Simulation summary

Within LAK, hexagonal TaN (P63/mmc, no. 194) (on the lattice of HfN) (remark: doubtful) is found to have a mean Fermi velocity of 5.014 10⁵ m/s.
trigonal Cs3RbLi2BiAs (P3m1, no. 156) was studied in HSE (remark: doubtful: it relaxed to a cell whose proportions differ from the given one's by over 8%), where its computed smallest direct gap equals 0.187 eV.
tetragonal Ag4Cl2IBr (I-4, no. 82) was studied in r²SCAN, where its energy of formation equals -0.52 eV per atom.
Within PBEsol+DMFT, rhombohedral Co2AuSn4 (R-3m, no. 166) (at 2.5 GPa) is found to have a largest lasting moment of a d shell in the paramagnet of 0.133 μB, a largest instantaneous moment of a d shell of 1.335 μB and a mass enhancement of the quasiparticles of 1.256.
triclinic HfNbTaTiC4 (P-1, no. 2) (-1.6% biaxial strain in the (100) plane) was studied in HSE, where its density of states within about 0.4 eV of the Fermi level equals 0.225 states/eV per atom, its energy relative to the unstrained cell equals 11.98 meV/atom and its mean in-plane stress, positive in tension equals -11.03 GPa.
Within r²SCAN, tetragonal MgCdPd4Ga2 (P4/mmm, no. 123) is found to have a volume of 15.3 Å³ per atom.
RuWO5 (Amm2) (+1.5% biaxial strain in the (100) plane, other dimensions held) was studied in r²SCAN, where its mean distance to the nearest neighbour equals 1.895 Å, its shortest distance from Ru to its first shell of neighbours equals 1.869 Å and its longest distance from Ru to its first shell of neighbours equals 2.119 Å.
Within HSE06+D3, monoclinic TiPt2S2Se4 (Cm, no. 8) is found to have a lattice constant a of 18.13 Å, a lattice constant b of 3.586 Å, a lattice constant c of 5.767 Å, a density of 7.246 g/cm³, a mean distance to the nearest neighbour of 2.421 Å and a β of the conventional cell of 89.81 °.
cubic Rb3CrH6 (Fm-3m, no. 225) was studied in B1WC, where its volume equals 16.6 Å³ per atom.
cubic Cu3SbS4 (P-43m, no. 215) was studied in GGA-PBEsol, where its energy of formation equals 0.02 eV per atom. Experiment gives Cu3SbS4 (I-42m) a formation enthalpy of -200 kJ/mol (298 K, EMF).
Within r2SCAN+rVV10, rhombohedral LaYScAlO6 (R3, no. 146) (-1% uniaxial strain along [11-20]) is found to have a computed band gap of 4.86 eV.
Within PET-MAD-S 1.6 (machine-learned potential), monoclinic Pb2HgSn3S6 (C2/m, no. 12) is found to have a bulk modulus of 31 GPa.
monoclinic Bi2InS4Cl (C2/m, no. 12) was studied in GGA-PBEsol, where its energy of formation equals -0.60 eV per atom.
trigonal Mg6Rh2Pt (P-3m1, no. 164) (+2% biaxial strain in the (0001) plane) was studied in DFT-LDA, where its density of states within about 0.2 eV of the Fermi level equals 0.314 states/eV per atom.
hexagonal LiBa2AuAs2 (P-6m2, no. 187) was studied in GGA-PBEsol (remark: without LO-TO splitting), where its top optical phonon equals 355 cm⁻¹.
Within optB86b-vdW, PbTi2RuO6 (Fm-3m) (at 8 GPa) is found to have a net moment of 0.40 μB per atom.
cubic Cs2NaCoC6N6 (Fm-3m, no. 225) (+3.6% biaxial strain in the (001) plane, other dimensions held) was studied in GGA-PBEsol, where its energy relative to the unstrained cell equals 7.522 meV/atom and its mean in-plane stress, positive in tension equals 1.586 GPa.
Within optB88-vdW, Mg4CdZnS6 (P2/m) is found to have a mean electron mass of 0.30 electron masses.
Within r²SCAN, rhombohedral Ni3AgCu2Au2 (R3m, no. 160) is found to have an energy of formation of 0.14 eV per atom.
Within GGA-PBEsol, rhombohedral Ti4AlC2N3 (R3m, no. 160) is found to have a reflectance at 589 nm of 28.19 %, a refractive index at 589 nm of 2.760, an extinction coefficient at 589 nm of 1.111, a refractive index at 193 nm of 2.032 and an extinction coefficient at 193 nm of 1.999.
monoclinic YCO (C2/m, no. 12) was studied in optPBE-vdW (remark: doubtful), where its mean electron mass equals 0.85 electron masses.
trigonal B3P2As (P3m1, no. 156) was studied in LDA (VWN), where its hole mass (harmonic mean over directions) equals 0.268 m_e.
4Hb-TaS2 (P63/mmc) (+1.5% uniaxial strain along [1-100]) was studied in rev-vdW-DF2, where its density of states within about 0.4 eV of the Fermi level equals 0.533 states/eV per atom, its energy relative to the unstrained cell equals 2.258 meV/atom and its uniaxial stress, positive in tension equals 2.570 GPa.
Within rVV10, monoclinic Sb2PTe3 (Cm, no. 8) (-0.5% uniaxial strain along [001]) is found to have a computed band gap of 0.00 eV.